Ca2Sc2O5 (calcium scandium oxide) (No. 164) by r2SCAN+rVV10 → net magnetic moment μ 0.0 μ_B/atom
Bi2 Ca7 O6 Si1 (No. 63) by r²SCAN → bulk modulus B_0 59 GPa
LiMoO2 (lithium molybdenum oxide) (No. 166) by r2SCAN+U → calculated minimum direct band gap 3.56 eV
ScTa3C3 (scandium tantalum carbide) (No. 63) by GGA-PBEsol → elastic shear modulus 147 GPa, Young's modulus (Y) 368 GPa
Co5Ga intermetallic (No. 12), (100) facet by r²SCAN → workfunction 4.7 eV
Sr4Bi2O (strontium bismuth oxide) (No. 129) by SCAN → crystallographic density D_x 5.63 g/cm^3
Hf1 Se3 Te1 Zr1 (No. 12) by HSE → calculated E_gap 0.5 eV
Cd2 Cu2 Ge1 S7 Zn2 (No. 44) by r²SCAN → crystallographic density D_x 4.50 g/cm^3, formation energy with respect to competing phases 47 meV/atom, cohesion energy 3.32 eV/atom
Ba1 N2 O2 Si2 (100) surface (No. 60), against: ZnO by G₀W₀@r2SCAN, with the vacuum from r2SCAN → E_vac − E_VBM at the G0W0 level 4.00 eV, E_vac − E_CBM (G_0W_0) -1.50 eV
Pd2Ta5Mo2N6 (palladium tantalum molybdenum nitride) (No. 194), (0001) facet by RPBE → adsorption energy of atomic hydrogen at the GGA-RPBE level -0.19 eV
TiZnSb2 (titanium zinc antimonide) (No. 122) by HSE06+D3 → formation energy from the elements 0.2 eV/atom
F2 O1 Se1 Tb2 (No. 176) by r²SCAN → crystallographic density D_x 7.76 g/cm^3, formation energy with respect to competing phases -10 meV/atom
Ca2LaMg2Si2O8(AsO4) (I41/acd) by r²SCAN → crystallographic density D_x 4.20 g/cm^3, formation energy with respect to competing phases 32 meV/atom, cohesion energy 5.89 eV/atom
RbTaV2O8 (rubidium tantalum vanadium oxide) (No. 13) by r2SCAN+rVV10 → formation energy from the elements -2.7 eV/atom
BeMoN2 (R3m), interstitial H by r²SCAN → ΔV_rel(H_i) 2.7 Å³, difference in total cell magnetic moment (with minus without one interstitial H atom) 0.96 Bohr magnetons
Cd5 Se1 Te4 (No. 156), Sb dopant on a Te site (SbTe) by the study of a defect (r2SCAN+rVV10, against HSE06's band edges, with one trapped carrier's self-interaction removed) → formation energy of the defect with the Fermi level at mid-gap, under growth conditions that favour it 0.87 eV
AlNbO3 (aluminum niobium oxide) (No. 187), (0001) facet by r²SCAN → E_surf 1.9 J/m^2
F1 O4 Sc3 (No. 12) by HSE → calculated minimum direct band gap 6.38 eV
Ni2GaBi intermetallic (No. 129) by r²SCAN → crystallographic density D_x 9.56 g/cm^3, formation energy with respect to competing phases 136 meV/atom, cohesion energy 3.72 eV/atom, DOS at the Fermi level 0.49 per eV per atom
Li6SrPb2O6 (lithium strontium lead oxide) (No. 148) by r²SCAN → formation energy from the elements -1.8 eV/atom
hexagonal perovskite Ba5Ta4O15 by r²SCAN → crystallographic density D_x 7.93 g/cm^3, formation energy with respect to competing phases -41 meV/atom, cohesion energy 6.81 eV/atom
Ag15HgMoO4(AsO4)(SO4)2Te4 (P1) by r²SCAN → formation energy with respect to competing phases 38 meV/atom
Zr5N6 (zirconium nitride) (No. 164), (0001) facet by r²SCAN (remark: on (0001), with the saddle 0.02 eV below the gas) → r2SCAN H2O(g) dissociative chemisorption barrier 0.00 eV
CdGaSbS (R3m) by r2SCAN+rVV10 → bulk modulus B_0 58 GPa